First-principles data

HSE06 hybrid DFT run on SiO2 on InGaZnO4 (both amorphous), Zn atom (bonded to 5 O at 1.96 to 2.28 Å; 0.3 Å into the amorphous InGaZnO4 from the interface) in a stack (remark: one small model of the interface) finished: intrinsic-atomic-orbital (IAO) charge of Zn (ground state) = 1.55 e
HSE06 hybrid DFT run on Al2O3 on InGa3Zn2O8 (both amorphous), Zn atom (bonded to 3 O at 1.92 to 2.12 Å and 1 Cl at 2.36 Å; bonded to the added Cl; 0.2 Å into the amorphous InGa3Zn2O8 from the interface) at an O vacancy with added Cl (charge +1; 0.8 Å into the amorphous InGa3Zn2O8 from the interface) in a stack (remark: one small model of the interface) finished: intrinsic-atomic-orbital (IAO) charge of Zn (ground state) = 1.52 e
HSE06 hybrid DFT run on Al2O3 on InGaZn4O7 (both amorphous), Zn atom (bonded to 3 O at 1.93 to 2.00 Å; 0.2 Å into the amorphous InGaZn4O7 from the interface) in a stack (remark: one small model of the interface) finished: intrinsic-atomic-orbital (IAO) charge of Zn (ground state) = 1.52 e
HSE06 hybrid DFT run on HfO2 on InGaZnO4 (both amorphous), Zn atom (bonded to 5 O at 1.96 to 2.17 Å; 4.5 Å into the amorphous InGaZnO4 from the interface) in a stack (remark: one small model of the interface) finished: intrinsic-atomic-orbital (IAO) charge of Zn (ground state) = 1.54 e
HSE06 hybrid DFT run on HfO2 on InGa3Zn2O8 (both amorphous), Zn atom (bonded to 4 O at 1.93 to 2.07 Å; 6.7 Å into the amorphous InGa3Zn2O8 from the interface) in a stack (remark: one small model of the interface) finished: intrinsic-atomic-orbital (IAO) charge of Zn (ground state) = 1.54 e
HSE06 hybrid DFT run on HfO2 on In3GaZn2O8 (both amorphous), Zn atom (bonded to 5 O at 1.90 to 2.16 Å; 6.9 Å into the amorphous In3GaZn2O8 from the interface) in a stack (remark: one small model of the interface) finished: intrinsic-atomic-orbital (IAO) charge of Zn (ground state) = 1.52 e
HSE06 hybrid DFT run on Al2O3 on In3GaZn2O8 (both amorphous), Zn atom (bonded to 4 O at 1.92 to 2.09 Å; 2.3 Å from the defect's centre; 1.9 Å into the amorphous In3GaZn2O8 from the interface) at an O vacancy with added 2 H (charge +3; spin moment 1 μB; 1.9 Å into the amorphous In3GaZn2O8 from the interface) in a stack (remark: one small model of the interface; includes a wider rearrangement of the stack; the passivant doesn't stay bonded at the defect) finished: intrinsic-atomic-orbital (IAO) charge of Zn (ground state) = 1.51 e
HSE06 hybrid DFT run on Al2O3 on InGaZnO4 (both amorphous), Zn atom (bonded to 4 O at 2.02 to 2.13 Å; 3.7 Å from the defect's centre; 1.9 Å into the amorphous InGaZnO4 from the interface) at C on O's site with added H (charge +4; spin moment 1 μB; 0.4 Å into the amorphous InGaZnO4 from the interface) in a stack (remark: one small model of the interface; includes a wider rearrangement of the stack; atoms move off their sites; a lower structure may be missing) finished: intrinsic-atomic-orbital (IAO) charge of Zn (ground state) = 1.47 e